Within hybrid DFT (HSE06), Cs4RbCuSb2 in R-3m is found to have a computed band gap of 1.25 eV.
The (10-10) facet of GdPdTl in P-62m, No. 189 (13.3 Å film) was studied in DFT (PBEsol), where its DOS within ~0.2 eV of E_F equals 0.903 states/eV per atom, its spin polarization P close to the Fermi level equals -21.93 % and its largest local magnetic moment (spin contribution) equals 6.996 Bohr magnetons.
The (10-10) facet of Y3Pd2Sn3 in P-62m, No. 189 (19.6 Å film) was studied in DFT (LDA), where its computed band gap equals 0.00 eV.
Within DFT (LDA), the (001) surface of Cs2PdH2 in Pnnm (16.3 Å film) (remark: doubtful: it includes the strain energy of another functional's geometry) is found to have a γ_surf of 0.23 J/m².
Within DFT (LDA), alpha-VIr in Cmmm is found to have a computed band gap of 0.00 eV.
The (11-20) facet of MgLa2MnO6 in R-3, No. 148 (5.5 Å film) was studied in hybrid DFT (HSE06), where its net magnetic moment μ equals 0.30 Bohr magnetons per atom.
Within DFT (r2SCAN), the (100) facet of FePtPdNi in I-4m2, No. 119 (3.8 Å film) (remark: doubtful: it includes the strain energy of another functional's geometry) is found to have a γ_surf of 2.02 J/m².
An As substitutional on P (AsP) in RbZnP in P63/mmc, No. 194 (1 in 18) was studied in M06-2X, where its computed largest spacing between adjacent energy levels near the Fermi level equals 3.015 eV and its computed gap between the highest occupied and lowest unoccupied levels equals 3.015 eV.
Within hybrid DFT (HSE06), the (001) facet of NiCu in I41/amd, No. 141 (5.2 Å film) (remark: doubtful) is found to have a WF of 4.22 eV.
Mg6In2N in Fm-3m was studied in hybrid DFT (HSE06), where its DOS within ~0.4 eV of E_F equals 0.359 states/eV per atom.
A vanadium substitutional on Mn in AlB2-type manganese diboride in P6/mmm, No. 191 (1 in 8) was studied in DFT (r2SCAN), where its substitutional energy equals -0.80 eV.
A neutral Ta-on-Mo antisite (TaMo) (next to 8 Mo) in Ta3Mo5 in Im-3m, No. 229 (32-atom cell) was studied in HSE12, where its DOS within ~0.4 eV of E_F equals 0.476 states/eV per atom.
Within rVV10, a Br substitutional on Te (BrTe) in 1T-hafnium ditelluride (1 in 18) is found to have a DOS within ~0.4 eV of E_F of 0.316 states/eV per atom.
A (001) thin film of WCr2 (about 13 Å thick, with V for the outermost Cr) was studied in DFT (r2SCAN) (remark: doubtful), where its DOS within ~0.2 eV of E_F equals 0.544 states/eV per atom, its spin polarization P close to the Fermi level equals 33.88 % and its largest local magnetic moment (spin contribution) equals 1.816 Bohr magnetons.
A Cd substitutional on Ag (CdAg) (site 1 of 2) in BaAg2SnSe3Te in P1, No. 1 (1 in 8) was studied in hybrid DFT (HSE06) (remark: doubtful: it includes the strain energy of another functional's geometry), where its substitutional energy equals 0.54 eV.
Within DFT (r2SCAN), a P substitutional on As (PAs) in RuPdAs in F-43m, No. 216 (1 in 16) is found to have a DOS within ~0.4 eV of E_F of 0.477 states/eV per atom.
Within DFT (PBEsol), TiFe2Rh in F-43m is found to have a bulk modulus of 213 GPa.
A neutral I-on-S antisite (IS) (site 1 of 2) in ZrS2I2 in C2/m, No. 12 (30-atom cell) was studied in rVV10, where its total magnetization of the cell equals 1 Bohr magnetons and its largest local magnetic moment (spin contribution) equals 0.432 Bohr magnetons.
Within DFT (r2SCAN), the (001) facet of NbPtSi in Pnma, No. 62 (3.7 Å film) is found to have an average nearest-neighbor distance of 2.454 angstrom, a film thickness t from the outermost nuclear positions of 2.287 angstrom and a shortest interatomic distance d_min of 2.358 angstrom.
The (010) surface of La2PdCu in Amm2 (7.9 Å film) was studied in DFT (r2SCAN), where its DOS within ~0.2 eV of E_F equals 0.791 states/eV per atom.
The (101) surface of CaLa2Pd2 in P4/mbm (12.7 Å film) was studied in HISS, where its WF equals 2.81 eV.
MoCo2Pt in I-4m2, No. 119 was studied in BLYP, where its DOS within ~0.2 eV of E_F equals 1.125 states/eV per atom, its mean carrier speed at the Fermi energy equals 2.479 10⁵ m/s, its spin polarization P close to the Fermi level equals -31.48 % and its largest local magnetic moment (spin contribution) equals 1.075 Bohr magnetons.
A Ba substitutional on La (BaLa) in LaPbO2Cl in P21/m, No. 11 (1 in 6) was studied in HSE12, where its computed largest spacing between adjacent energy levels near the Fermi level equals 3.493 eV, its computed gap between the highest occupied and lowest unoccupied levels equals 1.098 eV, its total magnetization of the cell equals 1 Bohr magnetons and its largest local magnetic moment (spin contribution) equals 0.277 Bohr magnetons.
The (100) facet of Ta3W2Mo3 in Immm, No. 71 (8.0 Å film) was studied in HSEsol, where its computed band gap equals 0.00 eV.
A Ca substitutional on La (CaLa) in LaYPt2 in Amm2, No. 38 (1 in 6) was studied in r2SCAN+D3(BJ)-ATM, where its substitutional energy equals 0.53 eV.
Within OFR2, Ta substituting for Y (site 2 of 3) in monoclinic Y2O3 in C2/m (1 in 18) (remark: doubtful: it includes the strain energy of another functional's geometry) is found to have a substitutional energy of 4.96 eV.
Within optB86b-vdW, a Na substitutional on Ca (NaCa) in scheelite-type calcium molybdate (1 in 8) (remark: doubtful) is found to have a total magnetization of the cell of 0.453 Bohr magnetons and a largest local magnetic moment (spin contribution) of 0.022 Bohr magnetons.
Within hybrid DFT (HSE06), the (110) surface of MgHfPt2Bi2 in I-42d (6.8 Å film) is found to have a WF of 4.22 eV.
DyNbO4 in C2/c was studied in hybrid DFT (HSE06), where its hole effective mass (harmonic mean over directions) equals 4.280 m_e and its largest local magnetic moment (spin contribution) equals 4.940 Bohr magnetons.
Within WC, the (11-20) facet of copper chromium disulfide in R3m, No. 160 (5.2 Å film) is found to have a net magnetic moment μ of 0.75 Bohr magnetons per atom.
Hf2TaNbN2 in P4mm, No. 99 was studied in optB88-vdW (remark: doubtful: it includes the strain energy of another functional's geometry), where its ΔE_mix vs. P4/nmm HfNbN and P4/nmm HfTaN equals -1.832 meV/atom.
Within SOGGA11, a neutral O vacancy (site 3 of 3) in Ti4CO5 in P-1 (30-atom cell, from the pure elements) (remark: doubtful: it includes the strain energy of another functional's geometry) is found to have a formation enthalpy of 4.46 eV.